When the gas-phase reaction Rh(iPr-amd)(chd) + H2 → RhH(chd) + HiPr-amd (chd: 1,3-cyclohexadiene, iPr-amd: N,N'-diisopropylacetamidinato) is calculated with transition-state theory on PBE0-D3(BJ) (remark: not checked against measurements; the saddle lies below the separated products; oxidative addition wasn't searched), the log10 of the rate per molecule in s⁻¹ at a co-reactant partial pressure of 100 Pa and 300 °C is -1.5 and the log10 of the rate per molecule in s⁻¹ at a co-reactant partial pressure of 100 Pa and 400 °C is 0.0.
We ran HSE06 on r2SCAN geometries on an O atom (bonded to 1 In and 2 Ga; 3.00 Å from the defect) at interstitial H (charge +1; as a hydroxyl; nearest metals Ga at 2.5 Å, Ga at 2.6 Å, In at 2.8 Å, Ga at 2.8 Å and Ga at 2.8 Å) in amorphous In-Ga-O with In:Ga = 1:5 (remark: such values missed their lab check; a learned potential made the glass; includes a lasting rearrangement of the glass) and found that its NQCC C_Q for ¹⁷O is 7.43 MHz.
We ran rev-vdW-DF2 on the reaction CH2OH* → CH2* + OH* on Ir(100) (remark: not checked against measurements) and found that its reaction energy with each species adsorbed separately is -0.60 eV.
When a Ga atom (bonded to 5 O at 1.90 to 1.96 Å) (the lower in coupling of 2 such) in amorphous Ga-Zn-O with Ga:Zn = 5:1 (defect-free, melt-quenched sample 4) is calculated with r2SCAN (remark: such values missed their lab check; a learned potential made the glass), the nuclear quadrupole coupling constant C_Q of ⁷¹Ga is 5.2 MHz and the EFG asymmetry parameter η is 0.61.
When an ordered substitutional alloy with In occupying 1/4 of the Ga sites in Ga1 N1 (space group P6_3mc) (wurtzite-derived Ga3InN4 cell in P3m1, no net charge, (0001) planes fully occupied by indium, shear loading along [-12-10] on (10-10), relaxed so that only the applied shear stress remains) is calculated with HSE06 on r2SCAN geometries (remark: not checked against measurements; earlier instabilities weren't tested), the τ_ideal (est. at r2SCAN γ_peak) is 16.4 GPa.
We ran HSE06 on Vac_O-mediated S_O diffusion in bixbyite Y2O3 (path: the lowest for long-range travel, charge +2) (remark: a rival form or path lies close; not checked against measurements) and found that its migration volume (positive if pressure raises the barrier) is 3.0 Å³, its minimum ∂Em/∂ε_biax over orientations, (001) plane, tensile strain positive is -109 meV/%, its strain derivative of the migration barrier for biaxial strain in the (001) plane (tensile positive), maximum over orientations is 63 meV/%, its min. dE_m/dε over orientations (uniaxial stress ∥ [110], tensile ε > 0) is -108 meV/% and its highest change in migration barrier per unit tensile strain over all orientations, uniaxial stress along [110] is 106 meV/%.
We ran DD-r2SCAN on H at an interstitial site in Se1 Zn1 (M_tot = 0 μ_B at q = +1, M_tot = 1 μ_B at q = 0) (remark: a lower electronic state was found; one charge is never the lowest (negative U); one vibration describes it poorly; such barriers missed their lab check, and real ones can be far lower) and found that its classical thermal barrier for hole capture from the 1D configuration-coordinate model, starting charge state 0 is 0.14 eV.
We ran transition-state theory with Eckart tunneling on PBE0-D3(BJ)//ωB97X-D3(BJ) on the protolytic ligand exchange Al(CH3CH(CH3)O)(CH3)2 + CH3OH → Al(CH3CH(CH3)O)(CH3O)(CH3) + CH4 in the gas phase (remark: the same calculation in ωB97M-V missed its lab check on rates; overstated, as the saddle lies below the reactants) and found that its log10 of the high-pressure-limit rate constant (cm³ molecule⁻¹ s⁻¹) at 100 °C is -12.7, its log10 of the high-pressure-limit rate constant (cm³ molecule⁻¹ s⁻¹) at 200 °C is -13.2, its log10 of the high-pressure-limit rate constant (cm³ molecule⁻¹ s⁻¹) at 300 °C is -13.5 and its log10 of the high-pressure-limit rate constant (cm³ molecule⁻¹ s⁻¹) at 400 °C is -13.7.
When Hf0.5Zr0.5O2:Mg (Pca2₁, 3.12% cation-site substitution, 1.56% of O sites vacant for charge balance) (biaxially strained (+1%) (001) film, single Zr16Hf15MgO63 SQS, coherent polarization reversal, O-crossing path through Pbcm (cation planes traversed)) is calculated with LDA (remark: not checked against measurements), the activation barrier for ferroelectric switching is 143.1 meV per formula unit, the ΔE between final and initial polarization states, E_final − E_initial, with dopants kept on their original sites is 0.3 meV per formula unit and the Ps along c (ΔP/2) is 66.4 μC/cm².
We ran r2SCAN+rVV10 on a surface In atom (bonded to 3 P, and to C of the adsorbate; level with the adsorbate-free surface's top heavy atom) beside the adsorbed product of the step InMe3 → InMe2* + Me* on bare InP(110) (coverage 0.68 per nm²) (remark: the product may have lower forms) and found that its distance from In to its nearest bonded P neighbour is 2.59 Å, its length of the longest indium–phosphorus bond is 2.68 Å and its In(surface)-C(adsorbate) bond distance is 2.17 Å.
We ran ωB97M-V//ωB97X-D3(BJ) on the gas-phase protolysis Pt(acac)2 + (CH3)3CNH2 → Pt((CH3)3CNH)(acac) + Hacac (Hacac: acetylacetone (enol), acac: acetylacetonate) (remark: this method missed its lab check on transition metals' reaction enthalpies) and found that its ΔH_rxn at 298 K is 150.4 kJ/mol, its Gibbs free energy of the products relative to the reactants at 100 °C and 1 bar is 137.6 kJ/mol, its Gibbs free energy of the products relative to the reactants at 200 °C and 1 bar is 134.6 kJ/mol, its Gibbs free energy of the products relative to the reactants at 300 °C and 1 bar is 131.6 kJ/mol and its Gibbs free energy of the products relative to the reactants at 400 °C and 1 bar is 128.7 kJ/mol.
We ran optB86b-vdW on r2SCAN geometries on vacancy-assisted La migration in Al3 Ni2 (space group P-3m1) (occupying the Ni lattice site, associated with a missing Ni atom) (remark: not checked against measurements; the host rearranges differently round the pair and the lone vacancy; in the lowest pair an atom of Al has filled the Ni vacancy and left its own site empty) and found that its solute–vacancy binding energy (positive = attractive) is 1.09 eV.
We ran optB88-vdW//rev-vdW-DF2 on SiH3SiH2 adsorbed on Co/Si-terminated CoSi(100) precovered with 0.6 iPr-dad per nm² (1.56 nm² cell, iPr-dad: 1,4-diisopropyl-1,4-diazabutadiene) (remark: the same calculation in rev-vdW-DF2 missed its lab check on clean surfaces) and found that its E_form using SiH4 gas and H2 gas as references is -2.33 eV.
When substitutional Sb on an Si site at the coincidence interface between tetragonal MoSi2(110) and TiN(001) (1.06 nm² of interface per solute atom, surface cell ratio 6:12, relative rotation 1.7°, residual TiN strain 2.7% / -3.8%) is calculated with r2SCAN (remark: not checked against measurements; an idealized interface, with no sites tried inside the TiN), the ΔE_seg for the lowest-energy segregation site, bulk MoSi2 substitutional reference (negative = attractive) is -1.06 eV.
We ran DD-r2SCAN on N at an interstitial site in ordered Hf0.5Zr0.5O2 (space group Pc) (M_tot = 1 μ_B at q = +4, M_tot = 0 μ_B at q = +3, metastable state at q = +3) (remark: one charge is never the lowest (negative U); an unsure charge correction; from an extrapolated curve; such barriers missed their lab check, and real ones can be far lower) and found that its Marcus barrier for electron capture in charge state +4 is 1.65 eV.
When an As substitutional on O in bixbyite In2O3 (charge +2, spin 1/2, about C1 symmetry, nucleus: In with 4 O at 2.06 to 2.17 Å and 1 As at 2.43 Å, 2.43 Å from the atom with the most spin) is calculated with PBEsol on HSE06 geometries (remark: this charge is never the stable one), the indium-115 quadrupole coupling constant eQV_zz/h is -171 MHz and the net unpaired spin inside the atomic Voronoi polyhedron is 0.008 electrons.